Computed values

Within r2SCAN meta-GGA, Se-site I (site 1 of 2) in monoclinic Zn₂Hg₂SeTe₃ in Pm, No. 6 (substituted fraction x = 1/4) is found to have a calculated HOMO-LUMO gap of 0.000 eV.
A neutral N vacancy (next to 2 Ga and 2 In) in In3Ga2AlN6 in P2 (24-atom cell) was studied in optPBE-vdW, where its calculated HOMO-LUMO gap equals 0.000 eV.
Within HSE06 hybrid DFT, a neutral Y monovacancy (6-fold site) in rhombohedral YO in R3̄m, No. 166 (28-atom simulation cell) is found to have a calculated HOMO-LUMO gap of 0.000 eV.
Within DD-r2SCANH, Si-site Fe in β-cristobalite SiO₂ in I4̄2d, No. 122 (substituted fraction x = 1/8) is found to have a calculated HOMO-LUMO gap of 4.164 eV, a cell spin magnetic moment of 4 Bohr magnetons and a maximum local spin moment of 3.797 Bohr magnetons.
Se-site P (site 6 of 6) in trigonal PtZrHfSe₆ in P3m1, No. 156 (substituted fraction x = 1/24) was studied in vdW-DF3-opt1, where its calculated HOMO-LUMO gap equals 0.000 eV.
Within optPBE-vdW, Ga-site Hg (site 4 of 5) in monoclinic Al₃Ga₅As₄Sb₄ in Cm, No. 8 (10% Hg substitution) is found to have a calculated HOMO-LUMO gap of 0.000 eV.
Cu substituting for B in AgBC4N4 in P-43m (1 in 4) was studied in AM05, where its calculated HOMO-LUMO gap equals 1.507 eV.
quadruple perovskite Mn₄Cu₃CaO₁₂ in Im3̄, No. 204 was studied in r2SCAN meta-GGA (remark: doubtful: the cells may be in different spin or electronic states, so their differences needn't come from the stated change), where its calculated HOMO-LUMO gap equals 0.103 eV.
Within HSE06 hybrid DFT, orthorhombic BiRh₂La₅ in Fmmm, No. 69 is found to have a calculated HOMO-LUMO gap of 0.000 eV.
Within DD-PBE0, N-site C (site 3 of 4) in orthorhombic InSc₃N₄ in Cmmm, No. 65 (substituted fraction x = 1/16) is found to have a calculated HOMO-LUMO gap of 0.000 eV.
Pb-site Al (site 1 of 2) in triclinic VPb₂O₂F₅ in P1̄, No. 2 (substituted fraction x = 1/8) was studied in DFT (PBEsol), where its calculated HOMO-LUMO gap equals 0.130 eV.
N-site C (site 2 of 3) in orthorhombic MoZn₃N₄ in Pmn2₁, No. 31 (substituted fraction x = 1/16) was studied in SCAN0, where its calculated HOMO-LUMO gap equals 1.996 eV, its cell spin magnetic moment equals 1 Bohr magnetons and its maximum local spin moment equals 0.307 Bohr magnetons.